Computed values

wurtzite GaN with Zr on 12.5% of the cation sites and compensating vacancies on 4.17% of the cation sites, stress-free, one quasi-random Ga40Zr6N48 cell, uniform polarization reversal through the layered hexagonal structure by r2SCAN+rVV10 (remark: this method missed its lab check; real films switch at far lower fields) → homogeneous-switching coercive field from the path's steepest slope, forward 27.9 MV/cm, intrinsic switching field from the maximum slope of the energy path, backward 27.8 MV/cm
amorphous SiO₂ surface with an OH density of 4.1 nm⁻², reaction O-H* + TiI4 → O-TiI3* + HI, 1.45 nm² of surface per supercell by HSE06-D3(BJ)//r2SCAN+rVV10 (remark: not checked against measurements; one patch of a glass that a learned potential made; the slab has a lower form) → E(adsorbed products) − E(separated reactants) -1.07 eV, net reaction energy with reactants and products at infinite separation -0.74 eV, product desorption energy 0.34 eV